Calculated properties

[DFT-r2SCAN] triclinic Hf₃Y₄O₁₂ (P-1, triclinic): theoretical direct band gap = 5.06 eV, theoretical band gap including spin-orbit coupling = 5.04 eV
[DFT-HSE06] Ra3ThS7 (Imm2): theoretical direct band gap = 3.05 eV, theoretical band gap including spin-orbit coupling = 2.88 eV, theoretical lowest direct energy gap with spin–orbit effects = 3.02 eV
[DFT-r2SCAN] monoclinic Ga₂ScLiCl₆ (P2₁/c, monoclinic): theoretical direct band gap = 3.28 eV
[DFT-HSE06] LaBiRu2O7 (Imma): theoretical direct band gap = 1.00 eV
[DFT-HSE06] CuCoAlO4 (P4122): theoretical direct band gap = 1.77 eV
[DFT-HSE06] rhombohedral GaAg₂TlF₆ (R-3, rhombohedral): theoretical direct band gap = 4.48 eV, theoretical band gap including spin-orbit coupling = 4.35 eV, theoretical lowest direct energy gap with spin–orbit effects = 4.37 eV
[DFT-HSE06] orthorhombic MoYN₃ (Pmc2₁, orthorhombic): theoretical direct band gap = 2.58 eV, theoretical band gap including spin-orbit coupling = 1.86 eV
[DFT-HSE06] miguelromeroite (Mn₅(HAsO₄)₂(AsO₄)₂·4H₂O): theoretical direct band gap = 3.76 eV
[DFT-HSE06] TlBiVBr6 (P-31c): theoretical direct band gap = 3.04 eV, theoretical band gap including spin-orbit coupling = 2.05 eV
[DFT-HSE06] monoclinic CuV₂P₄O₁₄ (P2₁/c, monoclinic): theoretical direct band gap = 2.58 eV
[DFT-r2SCAN] triclinic AgY₆Ge₂S₁₄ (P1, triclinic): theoretical direct band gap = 0.33 eV
[DFT-HSE06] cubic NpPrCs₂O₆ (Fm-3m, cubic) (remark: 4f levels left out): theoretical direct band gap = 3.03 eV, theoretical band gap including spin-orbit coupling = 2.55 eV, theoretical lowest direct energy gap with spin–orbit effects = 2.57 eV
[DFT-HSE06] triclinic PdY₆Br₁₀ (P-1, triclinic): theoretical direct band gap = 0.84 eV, theoretical band gap including spin-orbit coupling = 0.71 eV
[DFT-HSE06] tetragonal In₃CuAs₂Te₂ (P-4m2, tetragonal): theoretical direct band gap = 0.50 eV, theoretical band gap including spin-orbit coupling = 0.32 eV, theoretical lowest direct energy gap with spin–orbit effects = 0.32 eV
[DFT-HSE06] monoclinic VMn₂KCl₈ (C2/m, monoclinic): theoretical direct band gap = 2.72 eV
[DFT-HSE06] tetragonal RuNaBr₆ (P4₂/m, tetragonal): theoretical direct band gap = 1.09 eV